Relaxed structures from a DFT study of S on O's site next to Zr on Si's site in SiO2 (P3221)

They can include metastable forms and reference structures, such as a clean host or a free molecule. Learned potentials proposed many of the starting structures, and made any amorphous part.

A periodic cell (O95SSi47Zr, charge +2), relaxed in HSE06:
144
Lattice="-12.4556 4.3147 0 -2.4911 -12.9442 0 7.4733 4.3147 10.9336" pbc="T T T"
Si -6.228 -2.008 0.007
S -2.57 -11.104 0.144
Si -8.553 -6.482 0.05
Si -3.787 -6.305 0.077
Si -1.171 -2.108 0.057
O -2.282 -6.113 0.614
O -7.089 -6.316 0.665
O -11.878 -5.981 0.683
O -9.735 -2.048 0.717
O -4.787 -1.755 0.671
O -7.401 2.668 0.75
O -5.182 -9.996 0.922
O 0.123 -1.648 0.9
O -9.86 1.847 0.909
O -12.331 -2.634 0.982
O -4.992 1.782 0.957
O -2.333 -2.527 1.083
O -7.222 -2.539 1.163
O -9.541 -6.864 1.26
O -4.666 -6.851 1.307
Si -3.993 -10.69 1.727
Si -1.242 -6.542 1.77
Si -3.744 -2.249 1.795
Si -11.147 2.093 1.829
Si -6.321 2.104 1.8
Si -10.988 -6.608 1.914
Si -6.142 -6.638 1.937
Si -8.642 -2.352 1.88
O -1.894 0.802 2.283
O -11.581 -7.965 2.525
O -1.702 -7.883 2.515
O -4.243 -3.605 2.504
O -11.565 0.671 2.466
O -6.803 0.736 2.495
O -9.072 -3.708 2.626
O -6.625 -7.95 2.73
O -1.033 -5.354 2.819
O -3.442 -9.779 2.895
O -8.586 -1.14 2.938
O -3.589 -1.104 2.926
O -6.066 3.221 2.932
O -6.124 -5.388 2.95
O 1.597 -1.178 3.02
O -10.957 -5.492 3.06
Si -2.644 0.049 3.519
Si -2.569 -8.648 3.635
Si -5.12 -4.334 3.641
Si -0.083 -4.289 3.574
Si -7.639 -0.033 3.633
Si -7.667 -8.659 3.743
Si -10.056 -4.344 3.738
Si -9.936 4.26 3.71
O -3.606 -7.65 4.343
O -11.059 -3.224 4.31
O -0.985 -3.14 4.26
O -8.63 -7.547 4.409
O -8.576 1.007 4.426
O 1.565 1.035 4.41
O -3.558 1.082 4.355
O -5.996 -3.259 4.458
O -1.51 -0.568 4.482
O -1.592 -9.357 4.695
O -4.132 -5.087 4.668
O 0.78 -5.019 4.715
O -6.614 -0.717 4.684
O -8.964 3.565 4.816
O -9.171 -4.992 4.912
O -4.383 3.511 4.927
Si -1.058 -1.892 5.272
Si -3.682 -6.442 5.408
Si 1.282 -6.373 5.418
Si -8.695 -6.397 5.544
Si -6.157 -2.036 5.478
Si -8.655 2.153 5.549
Si -3.76 2.159 5.537
Si 1.348 2.238 5.459
O -2.215 -6.238 6.024
O 0.328 -1.617 6.031
O -9.716 -1.813 6.057
O -7.228 -6.175 6.16
O -4.752 -1.733 6.246
O -2.342 2.49 6.222
O 2.726 2.517 6.235
O -2.145 -2.214 6.426
O -7.274 2.157 6.403
O 0.197 1.823 6.519
O -4.721 -6.847 6.572
O 0.277 -6.806 6.599
O 2.68 -2.53 6.638
O -7.23 -2.41 6.623
O -4.74 1.549 6.704
O -7.231 6.108 6.708
Si -3.549 -2.292 7.144
Si -1.196 -6.598 7.214
Si -8.707 -2.228 7.226
Si 1.242 -2.162 7.247
Si -6.135 -6.539 7.273
Si -1.183 2.119 7.27
Si 3.784 2.093 7.371
Si -6.114 1.905 7.467
O -3.798 -3.78 7.697
O 0.603 -3.491 7.885
O -1.614 -7.949 7.986
O 3.308 -7.866 8.009
O -1.63 0.745 8.043
O 3.319 0.741 8.12
O -4.11 5.102 8.096
O -5.967 -5.254 8.25
O -1.216 -5.363 8.252
O 3.77 -5.283 8.273
O 1.379 -1.029 8.387
O -5.955 3.194 8.405
O -1.058 3.274 8.376
O 3.884 3.313 8.423
O -3.441 -1.222 8.477
O -6.479 0.585 8.507
Si -4.881 -4.229 8.831
Si -0.259 -4.301 8.974
Si 2.428 -8.625 9.134
Si -2.393 -0.091 9.129
Si -4.979 4.258 9.145
Si -0.119 4.377 9.093
Si 4.561 -4.282 9.19
O -5.512 -2.769 9.215
Si 2.289 0.059 9.153
O -1.032 5.554 9.707
O -1.17 -3.276 9.825
O 3.702 -3.118 9.82
O 1.323 1.179 9.787
O -3.61 0.729 9.922
O 1.639 -7.54 10.016
O 0.719 -5.076 9.978
Zr -5.097 -1.072 9.983
O -3.961 3.376 10.045
O -4.177 -4.87 10.121
O 5.902 3.465 10.078
O -5.842 5.229 10.075
O -1.503 -0.766 10.258
O 0.708 3.677 10.287
O 3.124 -0.646 10.351
O 5.278 -5.183 10.461
Si -1.253 6.685 10.835
Si 1.132 -6.309 10.907
Si -3.663 2.093 10.931

A periodic cell (O95SSi47Zr, charge +1, net moment 1 μB), relaxed in HSE06:
144
Lattice="-12.4556 4.3147 0 -2.4911 -12.9442 0 7.4733 4.3147 10.9336" pbc="T T T"
Si -1.138 -1.929 0.002
Si -6.117 -2.104 0.067
Si -11.174 -2.012 0.106
O -2.23 -6.489 0.463
O -12.145 2.856 0.512
O -4.756 -10.458 0.639
O -12.244 -6.102 0.691
O -7.265 -6.091 0.7
O -4.673 -1.915 0.814
O -9.747 -1.743 0.801
O -7.232 2.557 0.759
O -4.777 -6.953 0.989
O -9.735 1.808 1.022
O -4.751 1.767 1.018
O -2.28 -11.158 1.11
O -9.751 -6.881 1.068
O -12.219 -2.542 1.223
O -7.223 -2.472 1.171
O -2.041 -2.428 1.348
Si -11.164 2.182 1.63
Si -1.295 -6.889 1.717
Si -3.721 -10.925 1.784
Si -11.164 -6.594 1.783
Si -6.129 -6.528 1.753
Si -6.118 2.074 1.82
Si -8.65 -2.219 1.879
Si -3.586 -2.163 1.942
O 0.49 -3.462 2.069
O -1.697 -8.284 2.402
O -11.678 -7.944 2.491
O -1.713 0.646 2.486
O -6.61 -7.783 2.626
O -9.11 -3.595 2.579
O -6.594 0.721 2.561
O -5.805 -5.258 2.706
O -3.707 -3.616 2.696
O -1.55 -5.761 2.842
O -10.978 -5.444 2.896
O 1.448 -1.152 2.896
O -5.895 3.236 2.912
O -3.674 -9.83 2.968
Zr -1.175 -3.894 2.956
O -8.504 -1.057 2.987
O -3.556 -1.022 3.057
Si -2.653 -8.77 3.618
Si -10.078 -4.342 3.628
Si -4.904 -4.313 3.625
Si -10.094 4.287 3.614
Si -7.566 -8.551 3.668
Si -7.531 0.028 3.678
Si -2.64 0.155 3.712
O -5.802 -3.131 4.228
O -3.514 -7.584 4.287
O -8.608 -7.51 4.323
O -11.096 -3.267 4.292
O 1.376 1.022 4.332
O -3.592 1.306 4.296
O -8.454 1.123 4.403
O -1.492 -2.895 4.545
S 0.925 -4.564 4.665
O -9.133 3.628 4.724
O -1.745 -9.422 4.773
O -4.133 -5.098 4.782
O -9.177 -5.001 4.794
O -6.616 -0.707 4.784
O -1.739 -0.378 4.943
O -4.165 3.778 4.852
Si -6.071 -2.074 5.427
Si -3.674 -6.492 5.459
Si 1.351 -6.499 5.472
Si -8.699 -6.385 5.474
Si 1.248 2.16 5.466
Si -8.644 2.3 5.488
Si -3.684 2.387 5.503
Si -1.283 -1.753 5.659
O -9.646 -2.063 6.117
O 2.684 2.439 6.138
O -7.258 -6.168 6.163
O -2.272 -6.215 6.195
O -4.696 -1.746 6.194
O 0.244 -1.669 6.154
O -7.248 2.601 6.23
O -2.253 2.586 6.217
O -4.777 -6.948 6.541
O -7.136 -2.715 6.461
O 0.248 -6.817 6.582
O 2.717 -2.461 6.583
O 0.197 1.697 6.598
O -4.747 1.886 6.606
O -7.263 6.097 6.6
O -2.199 -2.17 6.908
Si -8.533 -2.446 7.219
Si -6.173 -6.6 7.276
Si -1.18 -6.607 7.31
Si 1.285 -2.212 7.27
Si -1.206 2.037 7.319
Si 3.754 2.042 7.272
Si -6.169 2.116 7.327
Si -3.721 -2.123 7.423
O 0.761 -3.603 7.902
O -1.578 -7.991 8.019
O -9.02 -3.757 8.026
O -4.142 -3.551 8.017
O -6.625 0.723 7.993
O -1.779 0.698 8.009
O 3.294 0.702 8.031
O -4.177 5.045 8.092
O -8.39 -1.221 8.24
O -5.983 -5.393 8.325
O 3.86 3.258 8.33
O -1.062 -5.421 8.394
O 1.417 -1.111 8.441
O -0.965 3.157 8.459
O -6.05 3.252 8.472
O -3.764 -0.99 8.566
Si -7.583 -0.071 9.015
Si 2.319 -8.617 9.058
Si -5.071 -4.313 9.091
Si -0.132 -4.285 9.065
Si 2.4 -0.047 9.138
Si -0.009 4.257 9.143
Si -2.689 0.05 9.177
Si -5.117 4.343 9.194
O 3.771 -3.375 9.629
O 1.422 -7.426 9.656
O -6.036 -3.256 9.832
O -1.055 -3.176 9.77
O -0.926 5.373 9.847
O 1.497 1.014 9.943
O -3.552 1.193 9.894
O -6.056 5.454 9.928
O -4.101 -5.036 10.155
O 0.816 -4.95 10.194
O 3.386 -0.801 10.172
O -6.696 -0.728 10.192
O -1.72 -0.675 10.244
O 0.96 3.571 10.244
O 5.549 3.618 10.312
O -4.222 3.662 10.347
Si 3.758 -2.248 10.778
Si 1.292 -6.342 10.85
Si -6.19 -2.074 10.921
Si -1.208 -2.049 10.911
Si -1.124 6.572 10.902

A periodic cell (O95SSi47Zr), relaxed in HSE06:
144
Lattice="-12.4556 4.3147 0 -2.4911 -12.9442 0 7.4733 4.3147 10.9336" pbc="T T T"
Si -11.173 -2.008 0.079
Si -6.111 -2.032 0.082
Si -1.23 -2.02 0.078
O -2.254 -6.396 0.502
O -12.235 2.798 0.583
O -4.76 -10.424 0.66
O -12.281 -6.057 0.676
O -7.31 -6.148 0.701
O -7.202 2.52 0.717
O -4.686 -1.789 0.808
O -9.747 -1.739 0.776
O -9.809 -6.915 1.037
O -4.793 -6.853 1.044
O -4.735 1.757 1.05
O -2.298 -11.175 1.086
O -9.731 1.977 1.055
O -12.234 -2.512 1.195
O -7.224 -2.459 1.165
O -2.15 -2.553 1.314
Si -1.304 -6.831 1.726
Si -11.19 2.199 1.667
Si -3.729 -10.94 1.788
Si -11.21 -6.592 1.758
Si -6.196 -6.58 1.784
Si -6.127 2.028 1.816
Si -3.625 -2.252 1.938
Si -8.657 -2.217 1.863
O -11.799 0.783 2.105
O -1.726 -8.252 2.359
O -11.759 -7.937 2.449
O -6.63 -7.939 2.526
O -9.135 -3.603 2.53
O -1.749 0.634 2.466
O -6.606 0.668 2.542
O -4.096 -3.651 2.577
O -1.472 -5.762 2.916
O -10.983 -5.464 2.88
O -6.031 -5.403 2.876
O 1.379 -1.139 2.949
O -5.959 3.17 2.94
O -3.641 -9.858 2.982
O -8.52 -1.069 2.984
O -3.539 -1.119 3.085
Zr -0.456 -4.239 3.502
Si -2.642 -8.757 3.598
Si -7.568 -8.626 3.64
Si -10.074 -4.356 3.601
Si -5.078 -4.356 3.644
Si -10.127 4.299 3.614
Si -7.547 0.008 3.681
Si -2.649 0.086 3.691
O -3.519 -7.585 4.27
O -8.552 -7.532 4.29
O -11.094 -3.311 4.288
O -3.611 1.232 4.294
O -5.986 -3.234 4.353
O -1.43 -2.874 4.43
O 1.38 1.045 4.363
O -8.424 1.149 4.395
O -1.706 -9.386 4.748
O -9.13 -5.03 4.722
O -9.111 3.652 4.684
O -4.178 -5.096 4.755
O -6.66 -0.736 4.804
O -4.162 3.712 4.823
O -1.71 -0.377 4.926
S 1.291 -4.638 5.097
Si -3.667 -6.468 5.425
Si -8.651 -6.395 5.427
Si -6.091 -2.082 5.476
Si 1.271 2.207 5.473
Si -8.615 2.337 5.467
Si -3.689 2.323 5.487
Si 1.393 -6.642 5.567
Si -1.25 -1.776 5.589
O -7.222 -6.163 6.138
O -2.239 -6.185 6.128
O -4.65 -1.738 6.111
O 0.266 -1.679 6.13
O 2.711 2.472 6.137
O -9.621 -2.486 6.249
O -2.259 2.545 6.2
O -7.209 2.639 6.191
O -4.738 -6.946 6.538
O -7.232 6.096 6.542
O 0.215 -7.064 6.578
O 2.765 -2.37 6.602
O -4.748 1.843 6.608
O 0.219 1.772 6.616
O -7.044 -2.624 6.663
O -2.172 -2.217 6.833
Si 3.816 2.104 7.249
Si -6.142 -6.6 7.259
Si -1.171 -6.624 7.263
Si -3.69 -2.124 7.349
Si 1.316 -2.141 7.271
Si -1.206 2.048 7.319
Si -6.17 2.123 7.314
Si -8.483 -2.482 7.367
O -1.704 -7.922 8.041
O -4.148 -3.534 7.959
O 0.85 -3.479 8.032
O -1.74 0.697 8.016
O -6.687 0.756 7.99
O 3.364 0.803 8.074
O -4.167 5.045 8.06
O 3.929 -5.43 8.215
O 3.98 3.365 8.235
O -5.948 -5.401 8.316
O -0.959 -5.389 8.276
O -8.791 -3.732 8.334
O 1.423 -0.958 8.364
O -3.732 -0.986 8.492
O -1.028 3.174 8.464
O -6.036 3.258 8.451
Si -7.652 -0.029 9.016
Si 2.387 -8.609 9.146
Si -5.043 -4.299 9.057
Si -0.104 -4.267 9.058
Si 2.413 0.048 9.129
Si -2.678 0.041 9.156
Si -0.096 4.287 9.162
Si -5.109 4.358 9.174
O 1.444 -7.417 9.679
O 3.755 -3.325 9.696
O -6.005 -3.264 9.828
O -1.107 -3.221 9.759
O 1.507 1.104 9.931
O -3.551 1.17 9.886
O -1.043 5.368 9.883
O -6.05 5.458 9.894
O -4.026 -4.996 10.097
O -6.749 -0.754 10.142
O 0.786 -4.959 10.217
O 3.354 -0.754 10.163
O -1.735 -0.709 10.228
O 0.895 3.626 10.255
O -4.195 3.661 10.302
O 5.461 3.552 10.413
Si 3.736 -2.17 10.82
Si 1.291 -6.339 10.872
Si -6.216 -2.075 10.898
Si -1.248 -2.091 10.896
Si -1.131 6.614 10.897

A periodic cell (O95SSi47Zr, charge +2), relaxed in DD-r2SCAN (41.7% exact exchange):
144
Lattice="-12.2604 4.2471 0 -2.4521 -12.7414 0 7.3562 4.2471 10.7833" pbc="T T T"
Si -8.401 -6.352 0.036
Si -3.706 -6.188 0.066
Si -1.13 -2.038 0.064
S -2.459 -10.972 0.177
O -6.929 -6.247 0.611
O -2.198 -5.996 0.558
O -11.639 -5.859 0.647
O -4.637 -1.723 0.619
O -9.526 -2.003 0.673
O -7.162 2.633 0.666
O -5 -9.803 0.849
O -12.049 2.626 0.825
O -12.095 -2.633 0.947
O -9.587 1.836 0.963
O -4.8 1.756 1.046
O -2.216 -2.486 1.142
O -7.043 -2.489 1.165
O -9.347 -6.762 1.252
O -4.542 -6.735 1.309
Si -3.901 -10.553 1.707
Si -1.198 -6.471 1.715
Si -8.472 -2.343 1.846
Si -3.658 -2.24 1.773
Si -10.921 2.042 1.799
Si -6.18 2.052 1.784
Si -6.026 -6.571 1.899
Si -10.801 -6.524 1.871
O -1.916 0.754 2.213
O -11.4 -7.886 2.438
O -1.71 -7.813 2.394
O -4.19 -3.603 2.409
O -11.372 0.617 2.37
O -6.718 0.688 2.414
O -8.934 -3.705 2.534
O -6.524 -7.885 2.655
O -0.994 -5.332 2.798
O -3.392 -9.696 2.922
O -6.05 -5.35 2.931
O -8.448 -1.179 2.938
O -3.56 -1.137 2.936
O -10.788 -5.457 3.05
O 1.559 -1.195 3.018
O -6.005 3.131 2.952
Si -0.07 -4.23 3.5
Si -2.634 0.042 3.473
Si -2.532 -8.516 3.569
Si -5.059 -4.273 3.572
Si -7.53 -0.037 3.582
Si -7.557 -8.527 3.703
Si -9.904 -4.284 3.672
Si -9.777 4.191 3.651
O -0.959 -3.058 4.128
O -3.548 -7.493 4.242
O -10.888 -3.14 4.195
O -8.489 -7.386 4.327
O -5.915 -3.162 4.332
O -8.465 1.018 4.329
O -3.534 1.09 4.276
O 1.551 1.063 4.305
O -1.496 -0.524 4.443
O -1.528 -9.144 4.636
O -4.078 -4.967 4.628
O 0.786 -4.898 4.668
O -6.507 -0.655 4.656
O -8.814 3.541 4.774
O -9.027 -4.869 4.87
O -4.318 3.487 4.905
Si -1.003 -1.853 5.172
Si -3.589 -6.315 5.324
Si 1.298 -6.256 5.325
Si -6.025 -1.984 5.393
Si 1.395 2.252 5.361
Si -8.513 -6.259 5.47
Si -8.49 2.13 5.472
Si -3.671 2.144 5.471
O -2.111 -6.123 5.888
O -9.498 -1.799 5.926
O 0.394 -1.606 5.896
O -7.033 -6.046 6.023
O -4.608 -1.713 6.12
O -2.231 2.454 6.086
O 2.796 2.496 6.078
O -2.035 -2.219 6.345
O -7.093 2.088 6.272
O -4.571 -6.733 6.515
O 0.334 -6.697 6.523
O 0.296 1.849 6.458
O 2.701 -2.487 6.595
O -7.054 -2.382 6.551
O -4.59 1.525 6.666
O -7.024 6.031 6.668
Si -3.438 -2.275 7.037
Si -1.144 -6.511 7.097
Si -8.535 -2.228 7.113
Si 1.245 -2.149 7.141
Si -5.997 -6.438 7.167
Si -1.107 2.087 7.154
Si 3.772 2.048 7.26
Si -5.986 1.846 7.374
O -3.721 -3.743 7.585
O 0.599 -3.477 7.743
O -1.597 -7.861 7.82
O 3.264 -7.797 7.86
O -1.536 0.695 7.866
O 3.256 0.695 7.943
O -4.054 4.996 7.93
O -1.197 -5.32 8.165
O -5.864 -5.19 8.174
O 3.706 -5.248 8.178
O 1.323 -1.034 8.287
O -5.875 3.115 8.322
O -1.052 3.196 8.297
O 3.809 3.226 8.344
O -3.333 -1.211 8.353
O -6.36 0.533 8.401
Si -4.801 -4.142 8.721
Si -0.288 -4.213 8.848
Si 2.365 -8.471 9.008
O -5.422 -2.682 9.045
Si -2.305 -0.073 8.978
Si 2.241 0.062 9.004
Si -4.921 4.213 9.006
Si -0.12 4.32 8.96
Si 4.483 -4.249 9.085
O -1.014 5.514 9.533
O -1.198 -3.137 9.61
O 1.307 1.206 9.611
O 3.648 -3.066 9.674
O -3.52 0.779 9.708
O 1.575 -7.327 9.786
Zr -4.992 -0.994 9.816
O 0.633 -4.904 9.943
O -5.792 5.218 9.865
O -4.102 -4.739 10.022
O -3.914 3.395 9.954
O 5.759 3.485 10.026
O -1.459 -0.684 10.159
O 3.072 -0.612 10.204
O 0.712 3.67 10.164
O 5.2 -5.125 10.343
Si -1.174 6.618 10.682
Si 1.138 -6.157 10.77
Si -3.569 2.089 10.76
Si 1.267 2.303 10.78

A periodic cell (O95SSi47Zr, charge +1, net moment 1 μB), relaxed in DD-r2SCAN (41.7% exact exchange):
144
Lattice="-12.2604 4.2471 0 -2.4521 -12.7414 0 7.3562 4.2471 10.7833" pbc="T T T"
Si -1.11 -1.871 0.005
Si -10.991 -1.965 0.098
Si -6.027 -2.041 0.069
O -2.151 -6.345 0.458
O -11.919 2.803 0.499
O -4.63 -10.294 0.598
O -12.005 -6.012 0.647
O -7.093 -5.993 0.649
O -7.068 2.513 0.707
O -4.58 -1.868 0.776
O -9.556 -1.716 0.753
O -4.645 -6.863 1.019
O -9.538 1.772 1.046
O -2.197 -11 1.126
O -9.545 -6.761 1.106
O -4.623 1.745 1.053
O -11.989 -2.516 1.23
O -7.078 -2.46 1.19
O -1.994 -2.369 1.342
Si -10.976 2.111 1.62
Si -1.252 -6.803 1.706
Si -6.015 -6.458 1.731
Si -3.644 -10.782 1.76
Si -10.978 -6.519 1.765
Si -6.012 2.014 1.801
Si -8.513 -2.22 1.853
Si -3.53 -2.124 1.917
O 0.479 -3.46 2.01
O -1.692 -8.197 2.337
O -11.516 -7.876 2.413
O -1.705 0.595 2.427
O -6.543 -7.717 2.543
O -9.009 -3.593 2.501
O -6.517 0.657 2.485
O -3.652 -3.581 2.639
O -5.727 -5.222 2.717
O -1.512 -5.723 2.858
O -10.853 -5.41 2.911
Zr -1.177 -3.851 2.92
O 1.4 -1.186 2.9
O -5.847 3.137 2.927
O -3.626 -9.724 2.961
O -8.396 -1.096 2.987
O -3.531 -1.022 3.053
Si -2.629 -8.638 3.57
Si -7.483 -8.424 3.623
Si -9.958 -4.284 3.585
Si -4.836 -4.247 3.586
Si -7.44 0.015 3.628
Si -9.962 4.211 3.563
Si -2.619 0.161 3.669
O -8.498 -7.356 4.24
O -3.49 -7.447 4.197
O -10.945 -3.182 4.215
O -5.725 -3.058 4.152
O 1.335 1.045 4.234
O -3.554 1.326 4.213
O -8.347 1.135 4.305
O -1.487 -2.791 4.458
S 0.916 -4.443 4.635
O -1.723 -9.233 4.741
O -9.011 3.609 4.697
O -4.058 -4.984 4.753
O -9.059 -4.888 4.765
O -6.529 -0.665 4.753
O -4.123 3.758 4.819
O -1.727 -0.32 4.912
Si -3.592 -6.383 5.385
Si 1.358 -6.376 5.402
Si -8.547 -6.262 5.407
Si -5.953 -2.02 5.36
Si 1.25 2.147 5.39
Si -8.497 2.28 5.412
Si -3.61 2.376 5.432
Si -1.245 -1.692 5.588
O -7.092 -6.058 6.036
O -9.432 -2.019 5.987
O 2.696 2.396 6.021
O -2.172 -6.138 6.068
O -4.561 -1.71 6.075
O 0.279 -1.62 6.054
O -7.085 2.552 6.104
O -2.169 2.559 6.098
O -6.966 -2.662 6.428
O -4.651 -6.842 6.49
O 0.313 -6.708 6.546
O 2.715 -2.423 6.532
O 0.243 1.673 6.542
O -4.62 1.86 6.559
O -7.093 6.004 6.561
O -2.116 -2.146 6.842
Si -8.384 -2.422 7.127
Si -6.062 -6.52 7.174
Si -1.133 -6.532 7.215
Si 1.276 -2.192 7.18
Si -1.172 1.99 7.218
Si 3.713 1.982 7.18
Si -6.057 2.058 7.226
Si -3.637 -2.117 7.318
O 0.724 -3.577 7.765
O -6.53 0.66 7.839
O -1.555 -7.914 7.884
O -8.915 -3.735 7.873
O -4.089 -3.541 7.865
O 3.232 0.634 7.884
O -1.768 0.656 7.867
O -4.149 4.922 7.933
O -8.293 -1.235 8.184
O -5.91 -5.354 8.257
O -1.068 -5.374 8.315
O 3.774 3.156 8.271
O 1.375 -1.134 8.376
O -0.975 3.079 8.379
O -5.994 3.159 8.392
O -3.712 -1.02 8.476
Si 2.258 -8.483 8.937
Si -0.155 -4.219 8.946
Si -7.482 -0.066 8.897
Si -5.015 -4.24 8.966
Si -2.665 0.048 9.049
Si 2.339 -0.041 9.022
Si -0.041 4.202 9.019
Si -5.07 4.271 9.065
O 1.374 -7.284 9.504
O 3.72 -3.256 9.472
O -5.971 -3.153 9.643
O -1.069 -3.099 9.616
O -0.947 5.355 9.647
O -3.525 1.203 9.719
O 1.449 1.066 9.75
O -5.985 5.403 9.765
O -4.065 -4.896 10.072
O 0.79 -4.839 10.086
O -6.611 -0.67 10.097
O 3.301 -0.734 10.1
O -1.704 -0.626 10.138
O -4.173 3.635 10.224
O 0.891 3.575 10.167
O 5.472 3.616 10.197
Si 3.723 -2.177 10.647
Si 1.289 -6.223 10.707
Si -6.08 -2.02 10.771
Si -1.172 -1.994 10.768
Si -1.098 6.499 10.752

A periodic cell (O95SSi47Zr), relaxed in DD-r2SCAN (41.7% exact exchange):
144
Lattice="-12.2604 4.2471 0 -2.4521 -12.7414 0 7.3562 4.2471 10.7833" pbc="T T T"
Si -10.979 -1.96 0.088
Si -5.993 -1.975 0.084
Si -1.166 -1.95 0.078
O -2.166 -6.327 0.438
O -11.966 2.769 0.539
O -4.626 -10.284 0.618
O -12.025 -5.979 0.636
O -7.123 -6.054 0.661
O -9.539 -1.721 0.735
O -7.022 2.493 0.672
O -4.557 -1.757 0.769
O -2.2 -11.014 1.117
O -9.585 -6.796 1.1
O -4.651 -6.783 1.082
O -4.603 1.723 1.095
O -9.505 1.907 1.071
O -12.002 -2.452 1.229
O -7.055 -2.444 1.185
O -2.048 -2.475 1.339
Si -10.972 2.127 1.63
Si -1.274 -6.749 1.694
Si -3.64 -10.797 1.771
Si -11.012 -6.516 1.754
Si -6.064 -6.504 1.772
Si -8.497 -2.221 1.841
Si -6.012 1.979 1.805
Si -3.539 -2.206 1.922
O -11.625 0.727 1.991
O -1.695 -8.159 2.317
O -11.584 -7.862 2.393
O -1.714 0.587 2.431
O -6.546 -7.847 2.485
O -9.007 -3.604 2.461
O -3.999 -3.608 2.531
O -6.531 0.626 2.483
O -1.529 -5.688 2.858
O -10.852 -5.416 2.899
O -5.915 -5.348 2.87
O 1.359 -1.186 2.934
O -3.593 -9.733 2.967
O -8.394 -1.111 2.985
O -5.891 3.09 2.95
O -3.511 -1.096 3.075
Zr -0.555 -4.122 3.367
Si -2.611 -8.623 3.557
Si -7.481 -8.484 3.613
Si -9.945 -4.287 3.562
Si -4.981 -4.283 3.603
Si -7.451 0 3.64
Si -9.989 4.215 3.569
Si -2.626 0.106 3.66
O -8.451 -7.371 4.219
O -3.487 -7.448 4.191
O -10.935 -3.204 4.199
O -3.57 1.273 4.211
O -5.885 -3.148 4.267
O -1.449 -2.741 4.338
O 1.323 1.047 4.265
O -8.323 1.149 4.316
O -1.69 -9.212 4.722
O -4.088 -4.98 4.73
O -9.021 -4.908 4.713
O -8.993 3.625 4.669
O -6.559 -0.688 4.778
O -4.129 3.702 4.815
O -1.716 -0.309 4.92
S 1.166 -4.485 4.989
Si -3.578 -6.358 5.359
Si -8.506 -6.265 5.374
Si -5.973 -2.031 5.408
Si 1.261 2.173 5.4
Si -8.479 2.307 5.408
Si -3.62 2.318 5.43
Si 1.395 -6.465 5.456
Si -1.224 -1.709 5.529
O -2.135 -6.12 6.015
O -7.059 -6.05 6.022
O -4.532 -1.705 6.017
O 0.289 -1.626 6.039
O 2.714 2.405 6.018
O -9.392 -2.299 6.051
O -2.185 2.523 6.104
O -7.059 2.583 6.085
O 0.313 -6.925 6.54
O -4.613 -6.831 6.489
O -7.065 6.013 6.523
O -6.89 -2.594 6.599
O 2.748 -2.339 6.562
O 0.252 1.73 6.562
O -4.631 1.807 6.563
O -2.098 -2.196 6.774
Si -1.108 -6.56 7.17
Si -6.032 -6.515 7.164
Si -8.349 -2.461 7.233
Si 1.29 -2.137 7.189
Si -1.175 1.998 7.233
Si 3.755 2.011 7.164
Si -6.066 2.058 7.225
Si -3.613 -2.123 7.259
O -4.093 -3.533 7.817
O -1.641 -7.882 7.881
O 0.799 -3.481 7.893
O -6.601 0.689 7.851
O -1.739 0.657 7.893
O 3.287 0.676 7.895
O -4.135 4.924 7.904
O -8.767 -3.755 8.068
O -0.978 -5.368 8.23
O 3.865 -5.431 8.189
O 3.831 3.199 8.231
O -5.876 -5.362 8.259
O 1.355 -1.012 8.327
O -3.681 -1.027 8.422
O -1.019 3.092 8.395
O -5.973 3.164 8.379
Si -4.991 -4.226 8.942
Si -7.551 -0.042 8.911
Si 2.299 -8.503 9.011
Si -0.13 -4.221 8.955
Si -2.655 0.03 9.049
Si 2.348 0.027 9.012
Si -0.092 4.225 9.033
Si -5.051 4.282 9.048
O 1.394 -7.295 9.533
O 3.664 -3.245 9.524
O -5.949 -3.153 9.637
O -1.113 -3.157 9.627
O 1.484 1.15 9.739
O -3.528 1.161 9.746
O -5.965 5.399 9.748
O -1.008 5.369 9.664
O -4 -4.849 10.033
O 0.767 -4.864 10.12
O -6.653 -0.683 10.075
O -1.71 -0.67 10.134
O 3.272 -0.713 10.09
O -4.124 3.629 10.173
O 0.856 3.622 10.178
O 5.42 3.557 10.285
Si 1.292 -6.239 10.736
Si 3.692 -2.136 10.674
Si -1.078 6.545 10.743
Si -6.096 -2.017 10.757
Si -1.198 -2.044 10.769
